Within GGA-PBEsol, hcp Cu in P6_3/mmc ((11-20) in-plane biaxial strain of +2.4%) is found to have a lowest optical phonon at the zone centre (negative if imaginary) of 89.61 cm⁻¹.